Within mBEEF, Ca$_{4}$MgS$_{2}$Te$_{3}$ [Imm2, #44] (remark: doubtful: the cell and its end members may not have kept one structure) is found to have a mixing enthalpy with respect to Immm Ca$_{4}$MgS$_{5}$ and Immm Ca$_{4}$MgTe$_{5}$ of 56.67 meV per atom.